Computed values

monoclinic Co1 Ge1 Pd1 Si1 in Pm, monoclinic / DFT-PBEsol / ⟨d$_{NN}$⟩ (Co site, 10-fold coordination) 2.537 angstrom
monoclinic ordered CoGe$_{0.25}$Si$_{0.75}$ in P2$_1$, monoclinic / DFT-r2SCAN / ⟨d$_{NN}$⟩ (Co site, 10-fold coordination) 2.500 angstrom
monoclinic Co3 Ge4 Pd1 in Pm, monoclinic / DFT-PBEsol / ⟨d$_{NN}$⟩ (Co site, 10-fold coordination) 2.572 angstrom
CoPt7Si8 in Pm / DFT-PBE / ⟨d$_{NN}$⟩ (Co site, 10-fold coordination) 2.595 angstrom